Simulation summary

* wet hydrolysis step breaking the Si–C bond of Si(OH)3–C6H5, a low-k film cluster model with or without prior plasma exposure, extra explicit H2O: 3, medium: pure water, mechanism: direct with no adduct: LC-ωPBE-D3(BJ)/SMD//B3LYP-D4 (remark: this method missed its lab check) ΔG_RC relative to isolated reactants (T = 25 °C) 8.3 kJ mol⁻¹, activation Gibbs energy ΔG‡ with respect to separated reactants for the TS forming Si-O, breaking Si-C and transferring 4 H, at 25 °C 166.7 kJ mol⁻¹, Gibbs free energy of the product complex relative to the separated reactants at 25 °C -78.3 kJ mol⁻¹
* AlN (aluminium nitride), substitutional Y on the Al site paired with substitutional O on the N site, charge 0, spin 1/2, about C1 symmetry, nucleus: O with 3 Al at 1.83 to 2.01 Å and 1 Y at 2.22 Å, part of the defect, 2.01 Å from the atom with the most spin: HSE06 (remark: this charge is never the stable one) ¹⁷O hyperfine coupling (A_xx + A_yy + A_zz)/3 -90.8 MHz, ¹⁷O dipolar hyperfine coupling T (A∥ = a_iso + 2T) -8.00 MHz, C_Q(¹⁷O) 2.65 MHz, η_Q 0.56, ∫(ρ↑ − ρ↓) dV over the atom's Voronoi cell 0.080 electrons, atomic s spin population ρ_s (PAW sphere) 0.009 electrons
* an extra Ca atom in amorphous Zr2Al2O7, Fermi level at mid-gap: DD-PBE0 on r2SCAN geometries (remark: not checked against measurements; a learned potential made the glass) thermodynamically stable charge state 2 e
* the gas-phase ligand exchange Rh(acac)(cod) + Al(CH3)2Cl → Rh(cod)Cl + Al(acac)(CH3)2, acac: acetylacetonate, cod: 1,5-cyclooctadiene: PW6B95-D3(BJ)//ωB97X-D3(BJ) (remark: not checked against measurements) enthalpy of reaction at 298 K -49.8 kJ mol⁻¹
* bulk solid CaF2 (Fm-3m), etch reaction CaF2(s) + 2 H(Me2amd)(g) → Ca(Me2amd)2(g) + 2 HF(g) (Me2amd = N,N'-dimethylacetamidinate): ωB97M-V//r2SCAN+rVV10 (remark: only r2SCAN+rVV10 has a lab check's verdict) ΔE_overall per atom removed 5.20 eV
* Al3Ti (titanium trialuminide) (I4/mmm, No. 139), freestanding (101) thin film (t = 2.88 nm), tI8 D0₂₂ lattice, 33-layer slab cut 0.87 Å above the next Al layer, Al termination top and bottom: PBEsol on rescaled r2SCAN geometries DOS at E_F 0.398 states/(eV atom)
* bare (0001)-oriented ruthenium surface, surface Ru atom (bonded to H and 9 Ru; level with the adsorbate-free surface's top heavy atom) beside intact adsorbed 2,2,6,6-tetramethyl-3,5-heptanedione (enol), coverage = 0.63/nm2: r2SCAN ΔSCF on r2SCAN+rVV10 geometries (remark: its lab check passed, but had no case like this) Ru 3d5/2 binding energy (referenced to the Fermi level, calibrated to one measured line) 279.62 eV, XPS chemical shift of Ru 3d5/2 from the substrate component -0.37 eV, Ru 3d5/2 BE shift from the substrate line (initial-state part only) -0.31 eV, Ru 3d5/2 final-state shift vs. the substrate line -0.06 eV
* amorphous Al2O3 on amorphous InGaZnO4, O vacancy with added H (charge +3; 0.4 Å into the amorphous InGaZnO4 from the interface; nearest its centre are H at 0.0 Å, O at 1.0 Å and O at 2.3 Å) in a stack: PBEsol on HSE06 geometries (remark: atoms' shifts narrowly missed their lab check; one small model of the interface; includes a wider rearrangement of the stack; an unsure alignment; atoms move off their sites; the passivant doesn't stay bonded at the defect) initial-state ΔBE(O 1s) due to the defect (single atom, lower ΔBE of 2 site types 3.2 Å from defect center) -0.20 eV, defect-induced initial-state O 1s binding-energy shift for one atom 3.2 Å from the defect center (higher-valued of 2 site types at that distance) 1.08 eV, defect-induced initial-state Al 2p core-level shift for one atom 3.2 Å from the defect center 1.47 eV, defect-induced initial-state Ga 2p core-level shift for one atom 3.4 Å from the defect center 0.79 eV
* free-standing (112) slab of tetragonal (P42/nmc) Hf0.5Zr0.5O2 with 8 cation layers, indices based on a 3.6 × 3.6 × 5.2 Å unit cell, layered Hf/Zr ordering, 1 adsorbed NH3 per face, 37 Å² surface cell: r2SCAN+rVV10 (remark: not checked against measurements; it may have no barrier to the lower form; sensitive to the arrangement of H; only metastable) expansion (+) or contraction (−) of the 1–2 cation layer spacing relative to bulk (numbering starts at the face with the higher vacuum level) -9.0 %, expansion (+) or contraction (−) of the 2–3 cation layer spacing relative to bulk (numbering starts at the face with the higher vacuum level) 4.1 %, expansion (+) or contraction (−) of the 3–4 cation layer spacing relative to bulk (numbering starts at the face with the higher vacuum level) -1.2 %, expansion (+) or contraction (−) of the 4–5 cation layer spacing relative to bulk (numbering starts at the face with the higher vacuum level) 1.8 %, expansion (+) or contraction (−) of the 5–6 cation layer spacing relative to bulk (numbering starts at the face with the higher vacuum level) -1.0 %, expansion (+) or contraction (−) of the 6–7 cation layer spacing relative to bulk (numbering starts at the face with the higher vacuum level) 6.6 %
* SiO2/Si(110), Si atom (bonded to 3 O at 1.62 to 1.63 Å and 1 Si at 2.55 Å; 1.3 Å from the defect's centre; 5.3 Å into the amorphous SiO2 from the other interface) at an O vacancy (charge 0; 5.5 Å into the amorphous SiO2 from the interface) in a stack: HSE06 ΔSCF (remark: atoms' shifts narrowly missed their lab check; one small model of the interface; the frozen core made Si's shifts 12% too large in test molecules; includes this model's interface dipole) Si 2p binding energy shift with respect to the average in the interior of defect-free silicon 3.50 eV
* amorphous Ga2O3, Ga atom (bonded to 5 O; 2.00 Å from the defect) at an O vacancy (charge +2; the missing O was bonded to 3 Ga; nearest metals Ga at 1.7 Å, Ga at 2.0 Å, Ga at 2.8 Å, Ga at 3.3 Å and Ga at 3.3 Å): r²SCAN (remark: such values missed their lab check; a learned potential made the glass; includes a lasting rearrangement of the glass) ⁷¹Ga QCC (C_Q) 25.5 MHz, asymmetry parameter η of the electric field gradient tensor 0.14
* GaP (gallium monophosphide), substitutional O on the P site paired with substitutional Mg on the Ga site, q = -1, S = 1/2, approximate Cs symmetry: DD-PBE0 on HSE06 geometries summed spin population Σρ(Ga) 0.56 electrons, summed spin population Σρ(Mg) 0.04 electrons, summed spin population Σρ(O) 0.09 electrons, summed spin population Σρ(P) 0.31 electrons
* diamond (carbon), substitutional Pt, charge -2, spin 1, about C3v symmetry, nucleus: C with 3 C at 1.47 to 1.50 Å and 1 Pt at 1.89 Å, 1.89 Å from the atom with the most spin, mean of 3 alike: DD-PBE0 on HSE06 geometries (remark: the ground state is unsure) carbon-13 contact hyperfine coupling 10.5 MHz, anisotropic ¹³C HFC A_aniso (A∥ = A_iso + 2A_aniso) 13.3 MHz, ∫(ρ↑ − ρ↓) dV over the atom's Voronoi cell 0.221 electrons
* bulk MnCl2 (R-3m), etch reaction MnCl2(s) + 2 NH3(g) → Mn(NH2)2(g) + 2 HCl(g): HSE06-D3(BJ)//r2SCAN+rVV10 (remark: only r2SCAN+rVV10 has a lab check's verdict) ΔE_overall per atom removed 5.20 eV
* Ge(100)-(2×1) + 1 Cl per dimer atom + 12.5 O/nm², 1.28 nm² surface cell: r2SCAN+rVV10 (remark: a rebuilt layer, which a real surface needn't reach; this method missed its lab check on level shifts) ΔE_vac vs. the unmodified surface (referenced to the potential deep in the slab) -0.14 eV
* CoSi2 (cobalt disilicide) (Fm-3m, No. 225), vacancy-mediated Be diffusion, Si-substitutional, in a pair with V_Si, rich limits at Δμ_i = 0 or zero vacancy formation energy, whichever is reached first, without other compounds: RPBE on r2SCAN geometries (remark: the same calculation in r2SCAN missed its lab check; an upper bound; diffusion in real samples may be far faster) activation energy for diffusion including vacancy formation in the cobalt-rich limit 2.78 eV, activation energy for diffusion including vacancy formation in the silicon-rich limit 3.40 eV
* layered hexagonal (held flat) AlN with Zn on 16.7% of the cation sites and Hf on 16.7% of the cation sites, clamped to the wurtzite phase's (0001) plane at +3% biaxial strain, one quasi-random Al32Zn8Hf8N48 cell: HSE06 on r2SCAN+rVV10 geometries (remark: not checked against measurements) ΔE_v (E_v minus that of the wurtzite film, anion-referenced) 0.75 eV, conduction-band minimum (CBM) position vs. that of the WZ film, with energies lined up at the anions -0.51 eV
* monolayer SnGeSeTe in the SnS structure (Ge, Te above, Sn, Se below), optimized from a polar starting geometry: PBEsol (remark: not checked against measurements) metal-ion effective charge averaged over its polar off-centering 6.7 e
* short-circuited RuO2(100)/Hf0.5Zr0.5O2(001)/RuO2(100) capacitor with a polar Pca2_1 film and O-terminated electrodes, 8 cation planes thick, ordered alloy, rutile RuO2 strained to fit the film, abrupt single-domain model, polarization counted from cubic fluorite, with 1 O added for each outermost cation at its top interface, at the top electrode: PBEsol on r2SCAN+rVV10 geometries (remark: the same calculation in r2SCAN+rVV10 missed its lab check; carriers spilled into the film in r2SCAN+rVV10, so barriers and fields reflect a pinned band edge, not the interface; sensitive to spin; includes any change in the interface's bonding) change in the interfacial barrier E_C − E_F on ferroelectric switching (P away from minus toward the electrode) -1.17 eV
* aluminum vacancy near the interface of (0001)-oriented Al0.25Ga0.75N with Al2O3, 4.1 Å inside Al0.25Ga0.75N from its N-polar (000-1) interface with Al2O3 (interface 2), bonded to 4 N: HISS (remark: one site in one model; a broken-symmetry spin state; the same calculation in HSE06 missed its lab check) defect effective U parameter centered on charge state 0 0.46 eV
* Sn_2 supported on CH3-passivated Si(111), every top-layer Si atom capped by a single CH3, lowest total energy among the structures sampled, no cluster-surface reaction: rev-vdW-DF2 (remark: the same calculation in r2SCAN+rVV10 missed its lab check) energy gain per atom on clustering of isolated adatoms (positive if clustering is favorable) 1.09 eV, single-atom removal energy, referenced to an isolated adatom on the surface 2.18 eV
* amorphous Ga-Zn oxide (Ga:Zn = 1:5), O atom (bonded to 1 Ga and 2 Zn; 3.41 Å from the defect) at interstitial H (charge +1; as a hydroxyl; nearest metals Zn at 2.5 Å, Zn at 2.5 Å, Zn at 2.6 Å, Zn at 2.8 Å and Zn at 2.9 Å): LAK on r2SCAN geometries (remark: such values missed their lab check; a learned potential made the glass; includes a lasting rearrangement of the glass) ¹⁷O QCC (C_Q) 3.73 MHz
* reaction ScCp3* → Sc(cyclo[CCHCHCHCH])Cp2* + H* on Al/Sc-terminated Al3Sc(111) precovered with 2.5 (Cp) per nm², surface cell area 2.03 nm²: harmonic transition-state theory on optB88-vdW//rev-vdW-DF2 (remark: the same calculation in rev-vdW-DF2 missed its lab check on clean surfaces' barriers; the surface itself rearranges; any barrier to entering the layer is left out; only an estimate, as no saddle converged; may be too fast, as any rise to the separated fragments isn't counted) log10 of the probability of reaction per impinging gas molecule at 300 °C, provided the layer does not block it -1.0
* non-crystalline In-Ga oxide of metal composition In:Ga = 3:1, O atom (bonded to 4 In; 3.78 Å from the defect) at an O vacancy (charge 0; the missing O was bonded to 3 In; nearest metals In at 1.6 Å, In at 1.8 Å, In at 2.3 Å, Ga at 3.6 Å and In at 3.8 Å): r²SCAN (remark: such values missed their lab check; a learned potential made the glass) ¹⁷O QCC (C_Q) 2.43 MHz, asymmetry parameter η of the electric field gradient tensor 0.82
* Ru2Al3 (I4/mmm, No. 139), freestanding (101) thin film (t = 0.66 nm), 11-atomic-layer slab with two Al-terminated surfaces, each cleaved 0.58 Å above the underlying Al layer: RPBE on rescaled r2SCAN geometries DOS at E_F 0.350 states/(eV atom)
* chlorine incorporated in place of oxygen in an amorphous oxide of In, Ga and Zn in the atomic ratio 3:1:1, E_F at the conduction band edge, referenced to half the total energies of Cl2 and O2: HISS (remark: a learned potential made the glass; not checked against measurements; some sites trap no further electrons) formation energy standard deviation among defect sites, charge +1 0.82 eV
* bare (111)-oriented copper surface, Br atom (bonded to 3 Cu of the surface; one of 2 alike) of reacted GaBr3 (split into BrGa (on Cu) and 2 × Br (on Cu)), coverage = 1.14/nm2: PBEsol ΔSCF on r2SCAN+rVV10 geometries (remark: its lab check passed, but had no case like this; other products may be lower) Br 3d5/2 binding energy (referenced to the Fermi level, calibrated to one measured line) 68.75 eV
* bare (0001)-oriented cobalt surface, ordered monolayer of the carboxylic acid C8H8O2 (R-COOH → RCOO* + ½ H2, R = benzyl), 3.17 molecules/nm², 1 per cell: rev-vdW-DF2 (remark: not checked against measurements; uncertain by about 0.2 μB) coating-induced spin moment change of the ferromagnetic slab 0.0 μB per molecule
* amorphous Ga-Zn oxide (Ga:Zn = 1:1), O atom (bonded to 2 Ga and 1 Zn at 1.81 to 1.93 Å), defect-free, quenched sample 6: LAK on r2SCAN geometries (remark: such values missed their lab check; a learned potential made the glass) ¹⁷O QCC (C_Q) 4.36 MHz
* baddeleyite (zirconium(IV) oxide), substitutional N on the O site paired with substitutional Ca on the Zr site, charge +2, spin 1/2, on the O site with 3 Zr at a mean 2.09 Å, about C1 symmetry, nucleus: Zr with 7 O at 2.03 to 2.27 Å and 1 N at 2.58 Å, 2.58 Å from the atom with the most spin: DD-PBE0 on HSE06 geometries (remark: the isotropic part is numerically unsure by about 3 MHz; the isotropic part lacks core polarization) isotropic hyperfine parameter a for zirconium-91 -12.0 MHz
* amorphous 2:1:2 indium-gallium-zinc oxide, In atom (bonded to 5 O; to 4 O without the defect; 3.96 Å from the defect) at interstitial H (charge -1; as H on metal; nearest metals In at 1.8 Å, In at 2.0 Å, Zn at 2.4 Å, Zn at 2.7 Å and In at 3.2 Å): r²SCAN (remark: such values missed their lab check, which had only other elements; a learned potential made the glass; usually not the lowest form at this charge) ¹¹⁵In NQCC (C_Q) -184 MHz, asymmetry parameter η of the electric field gradient tensor 0.88
* amorphous 4:1:1 indium-gallium-zinc oxide, In atom (neighbours O at 2.05, 2.09 and 2.14 Å; nearest metal Zn at 3.14 Å; 1.86 Å from the defect) with the most spin in its sphere at an O vacancy with one H 4.2 Å away (charge 0; as H on metal; the missing O was bonded to 1 In and 2 Ga; the metals nearest to the vacant site are In at 1.9 Å, Zn at 2.0 Å, In at 2.4 Å, In at 2.5 Å and Ga at 3.4 Å): HSE06 on r2SCAN geometries (remark: a learned potential made the glass; the structure isn't a minimum in HSE06; this form is never the stable one in HSE06) s contribution to the local spin moment in the PAW sphere 0.133 electrons, atomic p spin population (PAW sphere) 0.094 electrons, d-projected spin population within the atomic PAW sphere 0.001 electrons